## clean Cu2O(111) slab, surface Cu atom (bonded to O, and to O of the adsorbate; 0.6 Å below the adsorbate-free surface's top heavy atom) beside intact adsorbed HCOOH, coverage 0.81 per nm²
r²SCAN+rVV10 results
remark: another termination may be more stable; the surface is metastable, as it has a lower form; partly dissociated, with a bond stretched by over 18%; includes a rearrangement of the slab
Cu–O bond length: 1.85 Å
bond length between surface Cu and adsorbate O: 1.85 Å